First-principles data

## RbLi2SbBr6 (space group No. 148), (10-10) face, 7.9 Å thick
DFT (PBEsol) results
γ_surf: 0.18 J/m^2

## platinum (space group No. 139), point defect Be_Pt, sublattice concentration 1/36
DFT (PBEsol) results
mean density of states in a window of roughly ±0.4 eV centred on E_F: 1.364 states/eV per atom